HISS gives an O vacancy near the interface of Al2SiO5 on GaN(0001) (3.0 Å into the amorphous Al2SiO5 from interface 1, the Ga face, (0001), of GaN against Al2SiO5, at a site bonded to 1 Al + 1 Si) (remark: one site in one model; includes a wider rearrangement of the stack; not converged with the cell's size; a lower structure may be missing; the same calculation in HSE06 missed its lab check) an effective correlation energy U for defect charge q = +1 of -1.54 eV.
r²SCAN gives a Ga vacancy near the Al2O3/Ga-terminated GaAs(001) interface (depth 0.8 Å into GaAs from interface 1 (top cation-terminated GaAs(001)/Al2O3 interface), bonded to 2 As and 2 O) (remark: one site in one model; the same calculation in HSE06 missed its lab check) an effective correlation energy U for defect charge q = -1 of 1.28 eV and an effective correlation energy U for defect charge q = -2 of 0.13 eV.
TASK predicts that the N_O defect near the Al2O3-on-GaN(0001) interface (GaN(000-1)/a-Al2O3, N face, interface 2, 1.1 Å into a-Al2O3, site coordinated by 3 Al) (remark: one site in one model; the same calculation in HSE06 missed its lab check) has an effective correlation energy U for defect charge q = 0 of 1.51 eV.
HSE06+D3(BJ) predicts that interstitially incorporated H close to where an amorphous HfO2 film meets a single layer of WSe2 (0.3 Å into monolayer WSe2 from interface 2, bonded to 1 O in charge state +1 and to 1 Se in charge state -1) (remark: one site in one model; includes a wider rearrangement of the stack; the defect moves or rebonds away from this site; its depth differs with its charge; this method missed its lab check) has an effective correlation energy U for defect charge q = 0 of -2.35 eV.